crystal  symmetry  method  magnetic moment per atom [μB per atom]
Ba16Ga8TaNb7O48  P3m1  DFT (r2SCAN)  0.0